{"compound": "PdS3Si", "space_group": "C2/m", "method": "r2SCAN+rVV10 and r2SCAN", "hole polaron mass [m_e]": 2.2}
{"compound": "Mg7N6Si", "space_group": "Ibam", "method": "r2SCAN meta-GGA", "hole polaron mass [m_e]": 2.0}
{"compound": "CdCu2GeS2Se2", "space_group": "C2", "method": "r2SCAN meta-GGA", "hole polaron mass [m_e]": 0.70}
{"compound": "Rb2Te", "space_group": "P63/mmc", "method": "r2SCAN+rVV10 and r2SCAN", "hole polaron mass [m_e]": 1.8}
{"compound": "Au2O10Se3", "space_group": "Cmc21", "method": "r2SCAN+rVV10 and r2SCAN", "hole polaron mass [m_e]": 6.8}
{"compound": "AgF3Pd", "space_group": "P21/m", "method": "r2SCAN meta-GGA", "hole polaron mass [m_e]": 6.2}
{"compound": "In2SeTe", "space_group": "P-6m2", "method": "r2SCAN+rVV10 and r2SCAN", "hole polaron mass [m_e]": 0.20}
{"compound": "Ba4Zr3S10", "space_group": "I4/mmm", "method": "r2SCAN+rVV10 and r2SCAN", "hole polaron mass [m_e]": 2.2}
{"compound": "corundum-type Lu2S3", "method": "r2SCAN meta-GGA", "hole polaron mass [m_e]": 1.2}
{"compound": "HfNiGe", "space_group": "F-43m", "method": "r2SCAN meta-GGA", "hole polaron mass [m_e]": 0.71}
{"compound": "Ca2HfN4Sn", "space_group": "P2/m", "method": "r2SCAN meta-GGA", "hole polaron mass [m_e]": 0.88}
{"compound": "Cu2GeS2Se2Zn", "space_group": "Pmn21", "method": "r2SCAN meta-GGA", "hole polaron mass [m_e]": 0.58}
{"compound": "CuLaSSe2Sr", "space_group": "Cmcm", "method": "r2SCAN+rVV10 and r2SCAN", "hole polaron mass [m_e]": 1.9}
{"compound": "AsCd2P3Si2", "space_group": "C2", "method": "r2SCAN meta-GGA", "hole polaron mass [m_e]": 0.34}
{"compound": "monoclinic Ga2S3", "space_group": "Cc", "method": "r2SCAN meta-GGA", "hole polaron mass [m_e]": 2.6}
{"compound": "Cd4S5Zn", "space_group": "R3m", "method": "r2SCAN meta-GGA", "hole polaron mass [m_e]": 1.2}
{"compound": "MoSe2Te4W2", "space_group": "P3m1", "method": "r2SCAN+rVV10 and r2SCAN", "hole polaron mass [m_e]": 0.77}
{"compound": "Ba2Sb2Zn", "space_group": "Ibam", "method": "r2SCAN+rVV10 and r2SCAN", "hole polaron mass [m_e]": 0.61}
{"compound": "ILuO", "space_group": "P4/nmm", "method": "r2SCAN+rVV10 and r2SCAN", "hole polaron mass [m_e]": 1.9}
{"compound": "HfTiO4", "space_group": "P2/c", "method": "r2SCAN meta-GGA", "hole polaron mass [m_e]": 4.9}
{"compound": "OSZn2", "space_group": "I-42d", "method": "r2SCAN meta-GGA", "hole polaron mass [m_e]": 1.8}
{"compound": "Bi2CuS5Sc", "space_group": "Cmc21", "method": "r2SCAN meta-GGA", "hole polaron mass [m_e]": 1.5}
{"compound": "N3ScW", "space_group": "P21/m", "method": "r2SCAN meta-GGA", "hole polaron mass [m_e]": 1.1}
{"compound": "AgInSSe", "space_group": "Cc", "method": "r2SCAN+rVV10 and r2SCAN", "hole polaron mass [m_e]": 0.47}